Sc5TiIn2N2 (space group #139) / optPBE-vdW / average volume per atom 17.4 Å3/atom
K2TeS2 (space group Cmc21) / PET-OMat-S (machine-learned potential) (remark: without LO-TO splitting) / highest Γ-point phonon frequency 323 cm^-1
Pd10ZnIn (space group #12) / GAM / formation energy per atom -0.31 eV/atom
Ba6NaCd2In3 (space group #71), -1% biaxial strain in the (010) plane / HISS+SOC / average volume per atom 39.5 Å3/atom
Ca4AsTe2Cl (space group I4/mmm) / PET-MAD-S 1.6 (machine-learned potential) / formation energy per atom -1.92 eV/atom
WIrGe (space group #216) / LAK / average volume per atom 17.5 Å3/atom
Hg2SnSiAs4 (space group #82) / SG4 / elastic tensor component C44 35.11 GPa / Poisson's ratio (Voigt–Reuss–Hill average) 0.316 / polycrystalline P-wave velocity 3.753 km/s / S-wave velocity of the polycrystalline material 1.949 km/s / θD from elastic constants 219.6 K
Ag2GaBTe2Se2 (space group #5) / vdW-DF3-opt2 (remark: doubtful: it includes the strain energy of another functional's geometry) / formation energy per atom -0.11 eV/atom
Ta4GaSi (space group #97), on the lattice of Zr4GaSi / HSE06 / density of states N(E) averaged over approximately EF ± 0.2 eV 0.482 states/eV per atom
LiNaSO4 (space group I-4) / TM (remark: doubtful) / hole effective mass (harmonic mean over directions) 8.975 m_0
BaCdH2O2F2 (space group #6) / HSE06 / calculated min. direct gap 4.959 eV
Pb4SSe2Te (space group #65) / PBEsol / G_Hill 29.52 GPa / E_Hill 74.60 GPa / Poisson's ratio (Voigt–Reuss–Hill average) 0.263 / polycrystalline P-wave velocity 3.339 km/s / S-wave velocity of the polycrystalline material 1.893 km/s / θD from elastic constants 204.2 K